Simulation summary

When Na2AgAuTeSe (space group Pmm2) is calculated with PBEsol, the mass density is 6.740 g/cm3, the average nearest-neighbor distance ⟨dNN⟩ is 2.885 Å, the mean bond length at the Ag site for 12-fold coordination is 3.042 Å and the mean bond length at the Au site for 12-fold coordination is 3.042 Å.